| crystal | symmetry | case | theory | energy relative to the unstrained cell [meV/atom] | mean in-plane stress, positive in tension [GPa] |
|---|---|---|---|---|---|
| monoclinic Ge2Sb2SeTe4 | Cm | (001) plane strained biaxially by -1.6% | MACE-MPA-0 (machine-learned potential) | 3.467 | -1.116 |